r²SCAN+rVV10 predicts that the reaction O-H* + HfCl4 → O-HfCl3* + HCl (first ligand exchange) on α-quartz SiO2(10-10) with 7.6 vicinal silanols per nm² (1.31 nm² cell) has a ZPE(TS) − ZPE(adsorbed state) of -0.10 eV, a ZPE(TS) − ZPE(separated reactants) of -0.09 eV, a ΔE_ZPE of adsorption, prior to reaction of 0.01 eV and a ZPE correction to the reaction energy, separated reactants → separated products of -0.13 eV.